First-principles data

[DFT (r2SCAN)] Mg5PdAg4, (101) film, about 13 Å thick ({510} on the underlying cubic axes), with Li for the outermost Ag: electronic DOS in a window of about ±0.2 eV centered on the Fermi energy = 0.309 states/eV per atom
[HISS] PdPtMo(010) surface in Imm2, 9.8 Å film (remark: doubtful: it includes the strain energy of another functional's geometry): specific surface energy = 2.90 J/m2
[DFT-PBEsol] AlZn4Cu3Y2 in P-4m2, neutral Al antisite on the Y site (AlY), 40-atom cell, from the pure elements (remark: doubtful: it relaxed to a cell whose proportions differ from the given one's by over 8%): formation energy E_f = 1.90 eV
[optB88-vdW] SrNaAs(110) surface in F-43m, 10.1 Å film: ionisation energy = 3.73 eV
[MACE-MPA-0 (machine-learned potential)] AlCu4PtCo in Pm: arithmetic mean of the Voigt and Reuss shear moduli = 58.73 GPa, Young's modulus (Voigt–Reuss–Hill average) = 155.3 GPa, highest Gamma-point phonon wavenumber of the calculated cell = 401.8 cm-1, energy of mixing ΔE_mix (reference states: Pt2Cu4Al and Co2Cu4Al, both in space group R3m) = -2.373 meV/atom, ν_H = 0.322, v_L (polycrystal) = 4.765 km s⁻¹
[N12-SX] Zn3YMg3(0001) surface in P6_3/m, 9.1 Å film: E_vac − E_F = 3.55 eV
[DFT (r2SCAN)] BaPt4In in F-43m, neutral He interstitial, 24-atom cell (remark: doubtful): electronic DOS in a window of about ±0.4 eV centered on the Fermi energy = 0.359 states/eV per atom
[DFT (r2SCAN)] beta-YPS in C2/m, Nb replacing Si (NbSi), 1 in 6: computed largest E_g near the Fermi energy = 3.937 eV, computed occupied-unoccupied gap = 0.898 eV